First-principles data

the zirconium ruthenium phosphide (010) surface [No. 62] (5.8 Å thick film) was studied in r2SCAN meta-GGA, where its E_vac − E_F equals 4.02 eV.
the HfSiTa (110) surface [No. 69] (4.5 Å thick film) was studied in GGA-PBE, where its E_vac − E_F equals 3.96 eV.